When PbH4O2Br2 [C2/m] is calculated with GGA-PBEsol, the lowest optical phonon at the zone centre (negative if imaginary) is -25.66 cm⁻¹, the mean electronic relative permittivity is 3.113 and the long-wavelength refractive index (mean over directions) is 1.764.
We ran GGA-PBEsol on GaAlBi2 [Pmm2] (-3% biaxial strain in the (001) plane) and found that its calculated band gap is 0.00 eV.
We ran CHGNet 0.3.0 (machine-learned potential) on barium molybdenum vanadium oxide (BaMoV2O8) [P-3m1] (remark: without LO-TO splitting) and found that its highest zone-center phonon frequency is 852 cm-1.
We ran r2SCAN+D3(BJ) on LuSeCl [Pmmn] and found that its volume is 27.1 Å³/atom.
When tantalum silicide (Ta8Si) [I4/mmm] is calculated with GGA-PBEsol, the formation energy is -0.09 eV/atom.
When As3 B5 In1 P3 [Cm] is calculated with SevenNet-0 (machine-learned potential), the lowest optical phonon at the zone centre (negative if imaginary) is 35.24 cm⁻¹.
We ran PET-MAD-S 1.6 (machine-learned potential) on zirconium titanium germanide (ZrTiGe) [P-62m] (pressurized to 5 GPa) and found that its volume is 18.0 Å³/atom.
We ran r²SCAN on Mn1 Na2 O6 Te1 [R3] (ferromagnetic (0001) planes stacked antiferromagnetically) and found that its volume is 11.9 Å³/atom.
When AgAlGeS4 [C2] is calculated with PET-MAD-S 1.6 (machine-learned potential), the bulk modulus is 39 GPa.
We ran r2SCAN+rVV10 on C10HgMn2O10 [P-1] (+4.5% biaxial strain in the (010) plane) and found that its energy relative to the unstrained cell is 3.357 meV/atom and its mean in-plane stress, positive in tension is 0.690 GPa.
When Ba1 O8 Se2 Tl2 [R-3m] (under +5.4% shear between [0001] and [11-20]) is calculated with HSE (remark: doubtful: the k-points may have missed a band edge, or a crossing of bands), the mean electron effective mass is 0.93 m_e.
We ran GGA-PBEsol on Ag1 Cu1 Ge1 Hg1 Te4 [P1] and found that its density is 6.677 g/cm³, its mean distance to the nearest neighbour is 2.606 Å, its lattice constant a is 7.506 Å, its lattice constant b is 7.546 Å and its lattice constant c is 13.94 Å.